Bi4PO4I in C2/m, -0.75% biaxial strain in the (001) plane; GGA-PBEsol; lattice parameter a 12.61 Å; cell parameter along the b axis 3.832 Å; c lattice constant 8.193 Å; density 9.204 g/cm³; average nearest-neighbor distance 2.413 Å; shortest bond length from O to its first coordination sphere 2.215 Å
CaCdMo2O8 in I-4; GGA-PBEsol; lattice parameter a 5.170 Å; c lattice constant 11.18 Å; density 5.248 g/cm³; average nearest-neighbor distance 1.877 Å; shortest bond length from Cd to its first coordination sphere 2.390 Å; first-shell Cd bond distance (max.) 2.424 Å
HfZr3O8 in C222; GGA-PBE; lattice parameter a 5.697 Å; cell parameter along the b axis 10.73 Å; c lattice constant 5.697 Å; density 5.532 g/cm³; average nearest-neighbor distance 2.079 Å
39R-SiC; GGA-PBEsol; lattice parameter a 3.081 Å; c lattice constant 98.23 Å; density 3.216 g/cm³; average nearest-neighbor distance 1.886 Å; closest interatomic contact involving silicon 1.885 Å [expt.: a = 3.079, c = 98.11 Å (α-SiC XIV, rhombohedral, hexagonal axes); SiC (hexagonal, P63mc): density 3.2 g/cm³ (300 K)]